| Compound | Symmetry | Theory | Result |
|---|---|---|---|
| Co2FeSe4 | C2/m | r2SCAN meta-GGA | Co-3d N(E_F) per eV per Co atom 0.30; Fe-3d N(E_F) per eV per Fe atom 0.50; Se-4p N(E_F) per eV per Se atom 0.17 |
| LaCuAl | P-62m, hexagonal | r2SCAN meta-GGA | La-5d N(E_F) per eV per La atom 0.85; La-4f N(E_F) per eV per La atom 0.062; Cu-3d N(E_F) per eV per Cu atom 0.075; Al-3p N(E_F) per eV per Al atom 0.33 |
| HfNi11P | C2/m, monoclinic | r2SCAN meta-GGA | Hf-5d N(E_F) per eV per Hf atom 0.35; Ni-3d N(E_F) per eV per Ni atom 1.06; P-3p N(E_F) per eV per P atom 0.27 |
| ZrIrGa4 | Cmcm | r2SCAN meta-GGA | Zr-4d N(E_F) per eV per Zr atom 0.73; Ir-5d N(E_F) per eV per Ir atom 0.29; Ga-4s N(E_F) per eV per Ga atom 0.033; Ga-4p N(E_F) per eV per Ga atom 0.16 |
| Y2Pt4Ga3Sn | P-4m2, tetragonal | r2SCAN meta-GGA | Y-4d N(E_F) per eV per Y atom 0.59; Pt-5d N(E_F) per eV per Pt atom 0.17; Ga-4s N(E_F) per eV per Ga atom 0.031; Ga-4p N(E_F) per eV per Ga atom 0.29; Sn-5s N(E_F) per eV per Sn atom 0.021; Sn-5p N(E_F) per eV per Sn atom 0.30 |
| La2AgSn | P4/mmm, tetragonal | r2SCAN meta-GGA | La-5d N(E_F) per eV per La atom 0.96; La-4f N(E_F) per eV per La atom 0.090; Ag-4d N(E_F) per eV per Ag atom 0.059; Sn-5s N(E_F) per eV per Sn atom 0.018; Sn-5p N(E_F) per eV per Sn atom 0.30 |
| BaLa3In4 | Pmma, orthorhombic | r2SCAN meta-GGA | Ba-5d N(E_F) per eV per Ba atom 0.49; La-5d N(E_F) per eV per La atom 0.70; La-4f N(E_F) per eV per La atom 0.072; In-5s N(E_F) per eV per In atom 0.040; In-5p N(E_F) per eV per In atom 0.29 |
| Cu3Zn | I4/mmm, tetragonal | r2SCAN meta-GGA | Cu-3d N(E_F) per eV per Cu atom 0.088; Zn-3d N(E_F) per eV per Zn atom 0.008 |
| ScMg4Au5 | P4/mmm, tetragonal | r2SCAN meta-GGA | Sc-3d N(E_F) per eV per Sc atom 0.81; Au-5d N(E_F) per eV per Au atom 0.056 |
| ScGe2 | Cmcm, orthorhombic | r2SCAN meta-GGA | Sc-3d N(E_F) per eV per Sc atom 0.51; Ge-4s N(E_F) per eV per Ge atom 0.030; Ge-4p N(E_F) per eV per Ge atom 0.25 |
| MgAg6Al6 | P6/mmm, hexagonal | r2SCAN meta-GGA | Ag-4d N(E_F) per eV per Ag atom 0.043; Al-3p N(E_F) per eV per Al atom 0.22 |
| SrRh6Si4 | P-6m2, hexagonal | r2SCAN meta-GGA | Sr-4d N(E_F) per eV per Sr atom 0.22; Rh-4d N(E_F) per eV per Rh atom 0.38; Si-3p N(E_F) per eV per Si atom 0.13 |
| ordered Hf0.5Ti1.5C | P-3m1, trigonal | r2SCAN meta-GGA | Hf-5d N(E_F) per eV per Hf atom 0.69; Ti-3d N(E_F) per eV per Ti atom 0.85; C-2p N(E_F) per eV per C atom 0.097 |
| Ca2Bi3 | Immm, orthorhombic | r2SCAN+rVV10 | Ca-3d N(E_F) per eV per Ca atom 0.25; Bi-6s N(E_F) per eV per Bi atom 0.030; Bi-6p N(E_F) per eV per Bi atom 0.58 |
| Ti2V3Cr | R-3m | r2SCAN meta-GGA | Ti-3d N(E_F) per eV per Ti atom 1.87; V-3d N(E_F) per eV per V atom 1.23; Cr-3d N(E_F) per eV per Cr atom 0.53 |
| Hf2W3Si4 | P21/c, monoclinic | r2SCAN meta-GGA | Hf-5d N(E_F) per eV per Hf atom 0.54; W-5d N(E_F) per eV per W atom 0.90; Si-3p N(E_F) per eV per Si atom 0.11 |
| Hf5Fe4Ir | P4/mmm | r2SCAN meta-GGA | Hf-5d N(E_F) per eV per Hf atom 0.25; Fe-3d N(E_F) per eV per Fe atom 0.30; Ir-5d N(E_F) per eV per Ir atom 0.30 |
| V2CoNi6 | Fmmm | r2SCAN meta-GGA | V-3d N(E_F) per eV per V atom 0.90; Co-3d N(E_F) per eV per Co atom 0.74; Ni-3d N(E_F) per eV per Ni atom 0.60 |
| CaLa5Te8 | I-4, tetragonal | r2SCAN+rVV10 | Ca-3d N(E_F) per eV per Ca atom 0.21; La-5d N(E_F) per eV per La atom 1.02; La-4f N(E_F) per eV per La atom 0.31; Te-5s N(E_F) per eV per Te atom 0.011; Te-5p N(E_F) per eV per Te atom 0.066 |
| Zr2Ru5SnSi2 | P4/mbm, tetragonal | r2SCAN meta-GGA | Zr-4d N(E_F) per eV per Zr atom 0.22; Ru-4d N(E_F) per eV per Ru atom 0.27; Sn-5s N(E_F) per eV per Sn atom 0.004; Sn-5p N(E_F) per eV per Sn atom 0.033; Si-3p N(E_F) per eV per Si atom 0.082 |
| La5Rh2Au5 | C2/m, monoclinic | r2SCAN meta-GGA | La-5d N(E_F) per eV per La atom 0.77; La-4f N(E_F) per eV per La atom 0.079; Rh-4d N(E_F) per eV per Rh atom 0.27; Au-5d N(E_F) per eV per Au atom 0.055 |
| Hf3PdPt12 | P4/mmm, tetragonal | r2SCAN meta-GGA | Hf-5d N(E_F) per eV per Hf atom 0.20; Pd-4d N(E_F) per eV per Pd atom 1.17; Pt-5d N(E_F) per eV per Pt atom 0.61 |
| Nb6VZn | I4/mmm, tetragonal | r2SCAN meta-GGA | Nb-4d N(E_F) per eV per Nb atom 0.97; V-3d N(E_F) per eV per V atom 0.94; Zn-3d N(E_F) per eV per Zn atom 0.034 |
| YSc2Cu | Pnma | r2SCAN meta-GGA | Y-4d N(E_F) per eV per Y atom 0.60; Sc-3d N(E_F) per eV per Sc atom 0.67; Cu-3d N(E_F) per eV per Cu atom 0.055 |
| La3Mg4Ge4 | Immm, orthorhombic | r2SCAN meta-GGA | La-5d N(E_F) per eV per La atom 0.57; La-4f N(E_F) per eV per La atom 0.053; Ge-4s N(E_F) per eV per Ge atom 0.022; Ge-4p N(E_F) per eV per Ge atom 0.095 |
| ScCo2Ga3 | Cmcm, orthorhombic | r2SCAN meta-GGA | Sc-3d N(E_F) per eV per Sc atom 0.44; Co-3d N(E_F) per eV per Co atom 0.83; Ga-4s N(E_F) per eV per Ga atom 0.024; Ga-4p N(E_F) per eV per Ga atom 0.19 |
| Y5Pd2Te | I4/mcm, tetragonal | r2SCAN meta-GGA | Y-4d N(E_F) per eV per Y atom 0.92; Pd-4d N(E_F) per eV per Pd atom 0.15; Te-5s N(E_F) per eV per Te atom 0.031; Te-5p N(E_F) per eV per Te atom 0.11 |
| Sc12FeAl3 | Cmmm, orthorhombic | r2SCAN meta-GGA | Sc-3d N(E_F) per eV per Sc atom 0.84; Fe-3d N(E_F) per eV per Fe atom 0.61; Al-3p N(E_F) per eV per Al atom 0.18 |
| Hf2Pd2Zn3 | C2/m | r2SCAN meta-GGA | Hf-5d N(E_F) per eV per Hf atom 0.91; Pd-4d N(E_F) per eV per Pd atom 0.14; Zn-3d N(E_F) per eV per Zn atom 0.011 |
| Sc3RhGa2AlGe2 | Amm2, orthorhombic | r2SCAN meta-GGA | Ge-4p N(E_F) per eV per Ge atom 0.066 |
| Y2Mo3Si4 | P21/c, monoclinic | r2SCAN meta-GGA | Y-4d N(E_F) per eV per Y atom 0.21; Mo-4d N(E_F) per eV per Mo atom 0.68; Si-3p N(E_F) per eV per Si atom 0.073 |
| Sc5NbGa6 | C2/m | r2SCAN meta-GGA | Sc-3d N(E_F) per eV per Sc atom 0.74; Nb-4d N(E_F) per eV per Nb atom 1.26; Ga-4s N(E_F) per eV per Ga atom 0.031; Ga-4p N(E_F) per eV per Ga atom 0.22 |